Calculations on the (100) face of nickel metavanadate (NiV2O6) [C2/c] (outermost layer 2 O, subsurface V and O, from the bulk band edges) with HSE06 yield a conduction band minimum below the vacuum level of 6.07 eV.
With r2SCAN+rVV10, we obtain for the (110) face of BeHgTe2 [I-42d] (outermost layer Te, subsurface HgBe, from the bulk band edges) a conduction band minimum below the vacuum level of 3.79 eV.
Calculations on the (11-20) face of HgMgSe2 [R3m] (outermost layer HgMgSe2, subsurface HgMgSe2, from the bulk band edges) with HSE06 yield a conduction band minimum below the vacuum level of 4.88 eV.
With r2SCAN, we obtain for the (100) face of silver(I) tetrafluoroborate (AgBF4) [Pnma] (outermost layer F, subsurface Ag, from the bulk band edges) a conduction band minimum below the vacuum level of 3.47 eV.